1. a CuInP2S6-type monolayer of AgBiP2Se6, uniform polarization reversal at fixed lattice, starting with the dipole pointing up, s is the path length over all atoms: r2SCAN+rVV10 (remark: not checked against measurements) energy relative to the start at s = 0.06 Å 0.1 meV per 10-atom cell, energy relative to the start at s = 0.16 Å 0.5 meV per 10-atom cell, energy relative to the start at s = 0.25 Å 0.8 meV per 10-atom cell, energy relative to the start at s = 0.33 Å 1.1 meV per 10-atom cell, energy relative to the start at s = 0.41 Å 1.1 meV per 10-atom cell